Simulation summary

free pair of neutral cobalt and krypton atoms, collision: head-on, energy: CM frame, electronic state: lowest found by scalar-relativistic CCSD(T) (remark: not checked against measurements) => closest-approach distance at 30 eV 1.292 Å, closest-approach distance at 100 eV 1.018 Å, closest-approach distance at 300 eV 0.800 Å, closest-approach distance at 1000 eV 0.577 Å, closest-approach distance at 3000 eV 0.4001 Å
an isolated pair of neutral Ne and Rb atoms, lowest electronic state found, head-on collision, by centre-of-mass energy by scalar-relativistic Hartree-Fock (remark: not checked against measurements) => closest-approach distance at 1000 eV 0.4574 Å, closest-approach distance at 3000 eV 0.2987 Å
an isolated pair of neutral C and Au atoms, lowest electronic state found, head-on collision, by centre-of-mass energy by scalar-relativistic PBE0 (remark: not checked against measurements) => closest-approach distance at 1000 eV 0.4525 Å, closest-approach distance at 3000 eV 0.3008 Å
an isolated pair of neutral In and Bi atoms, lowest electronic state found, head-on collision, by centre-of-mass energy by scalar-relativistic CCSD(T) (remark: not checked against measurements; lacks spin-orbit coupling, which matters here) => closest-approach distance at 1 eV 2.193 Å, closest-approach distance at 3 eV 2.046 Å, closest-approach distance at 10 eV 1.815 Å, closest-approach distance at 30 eV 1.568 Å, closest-approach distance at 100 eV 1.288 Å
free pair of neutral chromium and strontium atoms, collision: head-on, energy: CM frame, electronic state: lowest found by scalar-relativistic r²SCAN (remark: not checked against measurements) => closest-approach distance at 1 eV 2.296 Å, closest-approach distance at 3 eV 1.929 Å, closest-approach distance at 10 eV 1.582 Å, closest-approach distance at 30 eV 1.315 Å, closest-approach distance at 100 eV 1.039 Å, closest-approach distance at 300 eV 0.806 Å
free pair of neutral tellurium and thallium atoms, collision: head-on, energy: CM frame, electronic state: lowest found by scalar-relativistic MP2 (remark: not checked against measurements) => closest-approach distance at 300 eV 1.044 Å
free pair of neutral sodium and iridium atoms, collision: head-on, energy: CM frame, electronic state: lowest found by scalar-relativistic ωB97M-V (remark: not checked against measurements) => closest-approach distance at 300 eV 0.757 Å, closest-approach distance at 1000 eV 0.535 Å, closest-approach distance at 3000 eV 0.3684 Å
free pair of neutral lithium and aluminum atoms, collision: head-on, energy: CM frame, electronic state: lowest found by scalar-relativistic PBE0 (remark: not checked against measurements) => closest-approach distance at 1000 eV 0.1969 Å, closest-approach distance at 3000 eV 0.1028 Å